1. (101) tetragonal LiErO$_{2}$ surface, Li-terminated, with O beneath: r2SCAN meta-GGA specific surface energy 0.98 J/m2
2. (100) PrAuSb$_{2}$ surface (space group P4/nmm), PrAuSb$_{2}$-terminated, with PrAuSb$_{2}$ beneath: r²SCAN+rVV10 specific surface energy 1.02 J/m2